Computed values

Task: estimate the r2SCAN result for a substitutional cadmium impurity at the silver site in platinum silver fluoride PtAgF₄ (space group Fmmm) (1 of 4 replaced).
Answer: substitutional energy -3.2 eV

Q: What does BLYP give for the (010) surface of Ca2Pd2Bi (space group C2/c) (11.3 Å film)?
A: The density of states N(E) averaged over approximately E_F ± 0.2 eV is 0.438 states/eV per atom.

Q: What does PBEsol give for a substitutional lithium impurity at the zinc site (site 4 of 5) in Sr-Cu-Zn compound Sr₂CuZn₇ (space group C222) (1 of 21 replaced)?
A: The substitutional energy is 0.4 eV.

Task: estimate the HSE12s result for the (001) surface of Au5Zn2Al2 (space group C2/m) (15.5 Å film).
Answer: electron work function 4.5 eV

Task: estimate the PET-OMat-S (machine-learned potential) result for As1 I6 Mn1 Tl1 (space group P312).
Answer: bulk modulus K 13 GPa

Task: estimate the vdW-DF-cx result for the (010) surface of Na6CdGe2 (space group C2/m) (5.2 Å film) (remark: doubtful).
Answer: electron work function 1.6 eV

Q: What does r2SCAN+D3(BJ) give for a substitutional phosphorus impurity at the sulfur site (next to 2 Mo and 1 Zr) in zirconium tungsten molybdenum sulfide Zr₂WMoS₈ (space group Pmm2) (1 of 16 replaced)?
A: The density of states N(E) averaged over approximately E_F ± 0.4 eV is 0.435 states/eV per atom.

Task: estimate the PBEsol+DMFT result for SrNiGa3 (space group I4mm).
Answer: largest local d moment surviving at long times in the paramagnet 0.051 Bohr magnetons and maximum instantaneous local moment of a d shell 0.966 Bohr magnetons

Q: What does r2SCAN give for ordered Mo₀.₅W₂.₅Si (space group P4̄m2)?
A: The speed of sound (shear waves, polycrystal) is 3.188 km s⁻¹ and the Debye temperature from elastic constants is 430.7 K.

Q: What does r2SCAN give for Al1 Au1 Cu3 Ga3 Zr4 (space group R3m)?
A: The formation energy is -0.5 eV per atom.

Q: What does r2SCAN give for neutral antisite selenium on the sulfur sublattice (site 3 of 7) in Cd7 Hg1 S7 Se1 (space group R3m) (48-atom supercell, elemental reference states)?
A: The ΔE_f is 0.1 eV.

Q: What does PBEsol give for the Ta-W compound Ta₅W₃ (space group P4/mmm)?
A: The volume per atom is 17 Å³ per atom.